Q: What does DFT (PBEsol) give for the (110) surface of Fe2Co5Ni2Si (P4/mmm) (3.5 Å film)?
A: The surface energy σ is 2.6 J/m^2.

Task: estimate the DFT (PBEsol) result for the (010) surface plane of AsBa2HgSb (P2_1/m) (4.7 Å film).
Answer: surface energy σ 0.6 J/m^2